First-principles data

N8TeWZn6 (Pm, no. 6), +2.4% uniaxial strain along [001] by SevenNet-l3i5 (machine-learned potential) -> strain energy 3.375 meV atom⁻¹, uniaxial stress σ (positive in tension) 3.553 GPa
Bi2Ni3Sn2 (Cm, no. 8) by DFT (PBE) -> volume 19.9 Å3/atom